Calculated properties

According to PBEsol, tetragonal Hg2GeSiAs4 [I-4, #82] has a formation energy of 0.01 eV/atom.
According to r²SCAN, Y3Sc2AlN6 [Cmmm] has a mean electron effective mass of 0.26 m_e.
At the rVV10 level, trigonal PbB2S3F2 [P31m, #157] shows a mean electron effective mass of 1.04 m_e.
At the r²SCAN level, monoclinic Zn2Y2Cu2As3P [Cm, #8] (-1% (001) biaxial strain) shows a lowest optical phonon at the zone centre (negative if imaginary) of 69.71 cm⁻¹.
At the PBEsol+U+SOC level, tetragonal AcCuOTe [P4/nmm, #129] shows a calculated smallest direct gap of 1.206 eV.
According to PBEsol, vacancy-ordered double perovskite Rb2TiCl6 [Fm-3m] has a static dielectric constant of 8.1.
According to HSE06, Li2Cu [P4/mmm] (on the lattice of Ag2Cu) has a calculated band gap of 0.00 eV.
According to r²SCAN, Ti2InC [P63/mmc] (-1.5% uniaxial strain along [0001]) has a density of states within about 0.2 eV of the Fermi level of 0.291 states/eV per atom, an energy relative to the unstrained cell of 2.719 meV/atom and a uniaxial stress, positive in tension of -3.868 GPa.
According to rVV10, BSeCl [Amm2] (remark: without LO-TO splitting) has a highest zone-center phonon frequency of 944 cm-1.
At the rVV10 level, GeAsSe [Pnna] (-1.5% biaxial strain in the (001) plane) (remark: without LO-TO splitting) shows a highest zone-center phonon frequency of 301 cm-1.
According to r²SCAN, SrN [C2/m] has a calculated band gap of 0.00 eV.
According to HSE06, orthorhombic Ga3AlAs2Sb2 [Pmm2, #25] (using the Ga3AlP2Sb2 cell parameters) has a calculated band gap of 0.90 eV.